Computed values

Q: What does ωB97M-V//r²SCAN+rVV10 give for the reaction [C2H5S2]* + MoO2Cl2 → Cl* + [C2H5S2]MoO2Cl at a full inhibitor layer of 1,2-ethanedithiol (bound by ethanedithiol + OH* → C2H5S2* + H2O; 2.7 per nm²), less one molecule per cell, on amorphous Al2O3 with 7.2 OH per nm² (1.11 nm² cell) (remark: not checked against measurements; one patch of a glass that a learned potential made; the slab has a lower form)?
A: The transition-state energy relative to the separated reactants is -0.70 eV, the activation barrier relative to the adsorbed state is 0.71 eV, the E(adsorbed products) − E(separated reactants) is -1.34 eV and the reaction energy from the separated reactants to the separated products is -0.20 eV.

Task: estimate the r²SCAN+rVV10 result for the reaction Si-O + HCl → Si-Cl + H-O of one molecule with one Si-O bond in a-Si2N2O (2-bond average, typical sites) (remark: barely checked against measurements; a learned potential made the glass; probably about 0.2 eV too low, to judge by coupled cluster on molecules; many such bonds gave no path; the molecule may have easier ways to react; at some sites the attacked bond doesn't fully break).
Answer: reaction barrier measured from the free molecule and the empty glass 3.08 eV and barrier height from the molecule's lowest-energy configuration adjacent to the bond 2.12 eV